Ni2PdS4 (space group Cmmm) by r²SCAN -> DOS near E_F (about ±0.4 eV) 0.529 states/eV per atom, frequency of the highest optical mode at Γ in the computed cell 332.2 cm-1
cubic cobaltous sulfide (space group F-43m, #216) by r²SCAN -> DOS near E_F (about ±0.4 eV) 1.054 states/eV per atom, frequency of the highest optical mode at Γ in the computed cell 405.5 cm-1
monoclinic As5GeTa3 (space group C2, #5) by r²SCAN -> DOS near E_F (about ±0.4 eV) 0.466 states/eV per atom, VRH shear modulus G 50.24 GPa, isotropic Young's modulus in the Voigt–Reuss–Hill (VRH) scheme 135.7 GPa, frequency of the highest optical mode at Γ in the computed cell 223.8 cm-1, alloy formation enthalpy from the P6222 parent compounds TaGe2 and TaAs2 10.52 meV/atom, Poisson's ratio (Hill) 0.351
triclinic AgAu2InSr2 (space group P1, #1) by mBEEF -> DOS near E_F (about ±0.4 eV) 0.511 states/eV per atom
orthorhombic AlCu (space group Cmmm, #65) by HISS -> DOS near E_F (about ±0.4 eV) 0.236 states/eV per atom
Pb2GeSi (space group I212121) by LAK -> DOS near E_F (about ±0.4 eV) 0.152 states/eV per atom
hexagonal N3TaW2 (space group P63mc, #186) by SCAN -> DOS near E_F (about ±0.4 eV) 0.650 states/eV per atom
orthorhombic B4NiZr (space group Cmmm, #65) by HISS -> DOS near E_F (about ±0.4 eV) 0.216 states/eV per atom
monoclinic In2YZn (space group C2/m, #12) by LDA (VWN) -> DOS near E_F (about ±0.4 eV) 0.379 states/eV per atom
hexagonal Hf3N6Ti2Zr (space group P-6m2, #187) by GGA-PBEsol -> DOS near E_F (about ±0.4 eV) 0.284 states/eV per atom, VRH shear modulus G 155.7 GPa, isotropic Young's modulus in the Voigt–Reuss–Hill (VRH) scheme 392.9 GPa, stiffness matrix element C11 529.5 GPa, stiffness matrix element C12 154.9 GPa, stiffness matrix element C13 131.2 GPa
TaVGe (space group P4/nmm) by r2SCAN+D3(BJ) -> DOS near E_F (about ±0.4 eV) 0.535 states/eV per atom
orthorhombic Nb11Os (space group Immm, #71), at 12 GPa by GGA-PBEsol -> DOS near E_F (about ±0.4 eV) 0.996 states/eV per atom
Mg2LaZnHg (space group Cmcm) by vdW-DF3-opt2 -> DOS near E_F (about ±0.4 eV) 0.746 states/eV per atom, frequency of the highest optical mode at Γ in the computed cell 268.3 cm-1
orthorhombic Ge4HfTa4Ti2Zr (space group Amm2, #38) by LAK -> DOS near E_F (about ±0.4 eV) 0.474 states/eV per atom
bcc elemental chromium by HSE -> DOS near E_F (about ±0.4 eV) 0.409 states/eV per atom
monoclinic AgMgSi2SrZn (space group Cm, #8) by rev-vdW-DF2 -> DOS near E_F (about ±0.4 eV) 0.339 states/eV per atom